{"compound": "ZnPt₃Sc₄", "space_group": "P4/mmm", "system": "+0.8% biaxial strain parallel to (001)", "method": "PET-OMat-S (machine-learned potential)", "energy relative to the unstrained cell [meV/atom]": 1.219, "mean in-plane stress, positive in tension [GPa]": 1.362}
{"compound": "CrNiF6", "space_group": "R-3", "system": "-3% biaxial strain in the (0001) plane", "method": "HSE06 hybrid DFT", "net magnetic moment [μB/atom]": 0.00}
{"compound": "Sn4Cd2S3Te3", "space_group": "P3m1", "method": "HSE06 hybrid DFT", "remark": "doubtful", "calculated band gap [eV]": 0.42}
{"compound": "Ge2SiN4", "space_group": "I-42d", "method": "evGW0@PBEsol", "onset of strong absorption (10 per μm) [eV]": 6.035, "reflectance at 589 nm [%]": 12.88, "refractive index at 589 nm": 2.119, "extinction coefficient at 589 nm": 0.000, "refractive index at 193 nm": 2.588, "extinction coefficient at 193 nm": 0.212}
{"compound": "Mg2TiSiN4", "space_group": "Pmn21", "system": "+0.5% biaxial strain in the (001) plane", "method": "PET-MAD-S 1.6 (machine-learned potential)", "energy relative to the unstrained cell [meV/atom]": 0.484, "mean in-plane stress, positive in tension [GPa]": 1.342}
{"compound": "Ag₂CaSe₄", "space_group": "I4₁/a", "method": "DFT (PBEsol)", "volume [Å³/atom]": 24.0}
{"compound": "SiGe4", "space_group": "R-3m", "system": "+2% biaxial strain in the (11-20) plane", "method": "r2SCAN meta-GGA", "energy relative to the unstrained cell [meV/atom]": 8.902, "mean in-plane stress, positive in tension [GPa]": 3.361}
{"compound": "Ca2In", "space_group": "Pnma", "method": "DFT (PBEsol)", "calculated band gap [eV]": 0.00}
{"compound": "RhTi₃", "space_group": "Cmcm", "method": "HSE06 hybrid DFT", "density of states within about 0.2 eV of the Fermi level [states/eV per atom]": 0.402, "shear modulus (Hill average) [GPa]": 79.20, "Young's modulus (Hill average) [GPa]": 203.9, "Poisson's ratio (Hill average)": 0.287, "longitudinal speed of sound in a polycrystal [km/s]": 6.356, "transverse speed of sound in a polycrystal [km/s]": 3.471}
{"compound": "beta-SnS", "space_group": "Cmcm", "system": "+3% biaxial strain in the (001) plane", "method": "HSE06 hybrid DFT", "lattice constant a [Å]": 4.203, "lattice constant b [Å]": 12.10, "lattice constant c [Å]": 4.026, "density [g/cm³]": 4.892, "mean distance to the nearest neighbour [Å]": 2.554, "shortest distance from Sn to its first shell of neighbours [Å]": 2.554, "experimental value": "unstrained SnS (orthorhombic, Pnma): density = 5.2 g/cm³"}
{"compound": "CuBaSbTe₃", "space_group": "P2₁/m", "method": "DFT (PBEsol)", "remark": "doubtful", "hole mass (harmonic mean over directions) [m_e]": 0.863}
{"compound": "InAu₂Ti₃", "space_group": "P4/mmm", "system": "at a pressure of 4 GPa", "method": "HSE06 hybrid DFT", "calculated band gap [eV]": 0.00}
{"compound": "PbRbCl₃", "space_group": "R3̄", "method": "HSE06 hybrid DFT", "formation energy [eV/atom]": -1.57}
{"compound": "TiTaSi₃C₅", "space_group": "Cm", "method": "DFT-LDA", "density of states within about 0.2 eV of the Fermi level [states/eV per atom]": 0.189}
{"compound": "SnAlCo₄Zr₄", "space_group": "C2/m", "method": "r2SCAN meta-GGA", "formation energy [eV/atom]": -0.36}
{"compound": "rhombohedral BiAlO3", "space_group": "R3c", "method": "HSE06 hybrid DFT", "calculated band gap [eV]": 4.21}
{"compound": "Zn₅MgS₅Se", "space_group": "P3m1", "method": "DFT (PBEsol)", "formation energy [eV/atom]": -0.88}
{"compound": "PdTlF₃", "space_group": "Pm3̄m", "method": "DFT (PBEsol)", "density of states within about 0.2 eV of the Fermi level [states/eV per atom]": 0.287, "shear modulus (Hill average) [GPa]": 18.88, "Young's modulus (Hill average) [GPa]": 52.69, "elastic constant C11 [GPa]": 130.4, "elastic constant C12 [GPa]": 61.03, "elastic constant C44 [GPa]": 12.25}
{"compound": "Co₅Y₂P₂", "space_group": "P4/mmm", "system": "(001)-plane biaxial strain: +3%, cell clamped out of plane", "method": "MGGAC", "net magnetic moment [μB/atom]": 0.51}
{"compound": "Ti2N2S", "space_group": "Cmc21", "system": "-1% uniaxial strain along [001]", "method": "SevenNet-l3i5 (machine-learned potential)", "energy relative to the unstrained cell [meV/atom]": 0.257, "uniaxial stress, positive in tension [GPa]": -0.446}
{"compound": "ordered Ge₁.₅Si₁.₅C", "space_group": "Pmm2", "system": "ε_[001] = -1.2%, uniaxial", "method": "DFT (PBEsol)", "density of states within about 0.2 eV of the Fermi level [states/eV per atom]": 0.058, "energy relative to the unstrained cell [meV/atom]": 1.010, "uniaxial stress, positive in tension [GPa]": -1.760}
{"compound": "MgSnO2", "space_group": "I4mm", "method": "rev-vdW-DF2", "hole mass (harmonic mean over directions) [m_e]": 0.956, "shear modulus (Hill average) [GPa]": 23.16, "Young's modulus (Hill average) [GPa]": 61.93, "elastic constant C11 [GPa]": 108.3, "elastic constant C12 [GPa]": 99.41}
{"compound": "Al₃AgP₂Se₂", "space_group": "P4̄m2", "method": "r²SCAN+D4", "volume [Å³/atom]": 22.2}
{"compound": "PdTa₂Sb₃", "space_group": "P4̄m2", "method": "HSE12s", "calculated band gap [eV]": 0.00}
{"compound": "NbTl₂O₃F", "space_group": "I4mm", "method": "M06-2X", "remark": "doubtful: the k-points may have missed a band edge, or a crossing of bands", "calculated band gap [eV]": 5.83}
{"compound": "Sc2V3Fe", "space_group": "P63/mmc", "system": "on the lattice of Sc2Mn3Fe", "method": "HSE06 hybrid DFT", "calculated band gap [eV]": 0.00}
{"compound": "GeMn₂F₆", "space_group": "P3̄1m", "method": "MACE-MPA-0 (machine-learned potential)", "lowest optical phonon at the zone centre (negative if imaginary) [cm⁻¹]": -130.5}
{"compound": "Co3CuAl3", "space_group": "R3m", "method": "HSE06 hybrid DFT", "net magnetic moment [μB/atom]": 0.72}
{"compound": "CoRu₄Zr₅", "space_group": "P4/mmm", "system": "at a pressure of 9 GPa", "method": "r2SCAN meta-GGA", "change in volume [%]": -4.335}
{"compound": "ordered Ga₀.₇₅Al₀.₂₅As₀.₇₅Sb₀.₂₅", "space_group": "R3m", "system": "+1.2% biaxial strain parallel to (0001)", "method": "PET-OMat-S+D3(BJ) (machine-learned potential)", "volume [Å³/atom]": 24.8}
{"compound": "ScIn2Te4", "space_group": "Imma", "method": "r2SCAN meta-GGA", "density of states within about 0.4 eV of the Fermi level [states/eV per atom]": 0.397}
{"compound": "C14H14Cl2N2OZn", "space_group": "P-1", "system": "at 3 GPa", "method": "r²SCAN+D3(BJ)", "longest distance from O to its first shell of neighbours [Å]": 1.433, "change in volume [%]": -14.62}